We ran LDA on cubic CsRbInBiI6 (F-43m) and found that its enthalpy of formation is -1.16 eV atom⁻¹.
We ran AM05 on a (001)-oriented film of TiSe2 (thickness: approx. 8 Å) and found that its work function φ is 5.36 eV.
We ran r2SCAN on orthorhombic MgAl2 (Fddd) and found that its electronic DOS in a window of about ±0.4 eV centered on the Fermi energy is 0.398 states/eV per atom.
When tetragonal Pd6InSb (I4/mmm) is calculated with MS-PBEl, the enthalpy of formation is -0.33 eV atom⁻¹.
We ran r2SCAN on the (010) surface of monoclinic Cs4PtO4 (C2/m) (film thickness 6.6 Å) and found that its surface energy is 0.38 J m-2.
When the (110) surface of L21 TaCo2Al (film thickness 8.3 Å) is calculated with HSE06, the electronic DOS in a window of about ±0.2 eV centered on the Fermi energy is 0.215 states/eV per atom, the near-EF spin polarization is 69.87 % and the max. atomic spin moment ms is 1.535 Bohr magnetons.
When Hf substituting for Sr in BaSrRhGe (R3m) (1 in 7) is calculated with PBEsol (remark: doubtful), the substitution energy E_sub is 0.75 eV.
When orthorhombic Mg2Cd3Se2Te3 (Imm2) is calculated with r2SCAN, the average volume per atom is 31.9 Å³ per atom.
We ran HISS on monoclinic InGa4AlAs6 (Pm) and found that its calculated widest gap in the density of states around EF is 1.576 eV and its calculated HOMO-LUMO gap is 1.576 eV.
We ran optB88-vdW on trigonal CsGaBiH (P3m1) and found that its calculated HOMO-LUMO gap is 0.000 eV.
We ran PBEsol on the (010) surface of IrGa2O6 (Pnnm) (10.3 Å film) and found that its electronic DOS in a window of about ±0.2 eV centered on the Fermi energy is 0.546 states/eV per atom.
We ran r2SCAN on a Fe-for-Al substitution (site 2 of 7) in monoclinic MoAl4 (Cm) (1/24 substitution) (remark: doubtful: it includes the strain energy of another functional's geometry) and found that its substitution energy E_sub is 1.35 eV.
We ran r2SCAN+SOC on the (100) surface of tetragonal Y4AsTe3 (I4/mmm) (film thickness 9.0 Å) and found that its calculated bandgap energy is 0.00 eV.
We ran r2SCAN on the (110) surface of tetragonal CsClF (I4/mmm) (film thickness 6.0 Å) and found that its ionization potential (IP) is 6.24 eV.
We ran r2SCAN+D3(BJ) on monoclinic BiSb7S12 (Pm) and found that its directional harmonic mean hole mass ⟨1/mh*⟩⁻¹ is 0.735 m₀ and its ΔE_mix vs. Pnma Sb2S3 and Pnma Bi2S3 is 2.497 meV atom⁻¹.
When monoclinic Fr2Zn2Te3 (C2/m) is calculated with HSE06, the separation of the closest pair of atoms is 2.629 Å.